Computed values

We ran transition-state theory on HSE06-D3(BJ)//r2SCAN+rVV10 on the ligand transfer O* + CF4 → O-CF3* + F*, which hands F to a top Mg atom (originally bonded to 5 O) on MgO(100) at zero adsorbate coverage (1.41 nm^2 surface supercell) (remark: not checked against measurements) and found that its log10 of the reaction rate per free site (s⁻¹) from the gas at 1 Torr and 150 °C is -26.7, its log10 of the reaction rate per free site (s⁻¹) from the gas at 1 Torr and 250 °C is -21.3, its log10 of the reaction rate per free site (s⁻¹) from the gas at 1 Torr and 350 °C is -17.5, its log10 of the unimolecular rate constant in s⁻¹ at 150 °C, adsorbed state to transition state is -18.9, its log10 of the unimolecular rate constant in s⁻¹ at 250 °C, adsorbed state to transition state is -13.1 and its log10 of the unimolecular rate constant in s⁻¹ at 350 °C, adsorbed state to transition state is -9.1.